ordered Ga0.5Al0.5N (R-3m), at 8 GPa by HSE06 → calculated direct band gap 4.611 eV
InGa3AlAs5 (R3m) by r2SCAN → conduction-band effective mass 0.05 m_0
La4S2TeSeH4 (C2/m), +0.75% biaxial strain in the (010) plane by LDA → calculated band gap 1.79 eV
CaMg2Sb2O8 (P-3) by optPBE-vdW → conduction-band effective mass 0.47 m_0
titanite-type CaGe2O5 (C2/c), -2% uniaxial strain along [010] by PBEsol (remark: without LO-TO splitting) → highest phonon wavenumber at q = 0 (without LO–TO splitting) 850 cm-1
Cs2K2ZnBi2 (R-3m) by SOGGA → directional harmonic mean hole mass ⟨1/mh*⟩⁻¹ 1.184 m_0, Hill-averaged shear modulus GH 5.49 GPa, VRH-averaged elastic modulus E 14.07 GPa, elastic stiffness c11 19.48 GPa, elastic stiffness c12 7.48 GPa
ZrFe4Au (F-43m), -1.5% biaxial strain in the (001) plane, other dimensions held by MACE-MPA-0 (machine-learned potential) → strain energy per atom 8.137 meV atom⁻¹, mean in-plane stress σ∥ (positive = tensile) -6.339 GPa
Ti2TaGe (Fm-3m) by MS-B86bl → volume 16.1 Å³ per atom